| crystal | symmetry | functional | calculated band gap [eV] |
|---|---|---|---|
| monoclinic F4MgMn | C2/c | HISS | 6.5 |